Simulation summary

Dy1 Ga2 Pd1 (Cmcm, no. 63) was studied in GGA-PBE, where its ΔH<sub>f</sub> equals -0.80 eV/atom.
Ba1 Cu2 Sb2 (I4/mmm, no. 139) was studied in r²SCAN, where its ΔH<sub>f</sub> equals -0.54 eV/atom.
Within r²SCAN, Pd1 Si1 Ta4 (P4/mcc, no. 124) (spin polarisation off) is found to have a ΔH<sub>f</sub> of -0.34 eV/atom.
Within r²SCAN, B2 Be1 Cr1 Ti1 (P4<sub>2</sub>/mnm, no. 136) (spin polarisation off) is found to have a ΔH<sub>f</sub> of -0.48 eV/atom.
Cs1 O8 P2 Sb1 (P-3, no. 147) was studied in GGA-PBE, where its ΔH<sub>f</sub> equals -1.98 eV/atom.
Within GGA-PBE, K1 Mn2 O5 (P-1, no. 2) is found to have a ΔH<sub>f</sub> of -1.60 eV/atom.
Within GGA-PBE, Heusler ScPd<sub>2</sub>Sn (Fm-3m, no. 225) is found to have a ΔH<sub>f</sub> of -0.86 eV/atom.
Within r²SCAN, GdCo2Ni2B4 (P42mc) is found to have a ΔH<sub>f</sub> of -0.40 eV/atom.
Within HSE, Zn2SnSe4 (P-42m) is found to have a ΔH<sub>f</sub> of -0.65 eV/atom.
Within r2SCAN+rVV10, FeTaO4 (P21/c) is found to have a ΔH<sub>f</sub> of -2.53 eV/atom.
Within GGA-PBE, As1 Hf1 K1 Te1 (R3m, no. 160) is found to have a ΔH<sub>f</sub> of -0.88 eV/atom.
MnAsO4 (C2/c) was studied in r2SCAN+U+rVV10, where its ΔH<sub>f</sub> equals -1.67 eV/atom.